[PBEsol] Ti2NiZn5 (space group I4/mmm), neutral Ni antisite on the Ti site (NiTi), 32-atom host supercell: DOS near EF (about ±0.4 eV) = 0.642 states/eV per atom, spin polarization ratio near the Fermi energy = -2.28 %
[HSE06] CuInAl4O8 (space group F-43m): computed energy gap between occupied and unoccupied states = 1.630 eV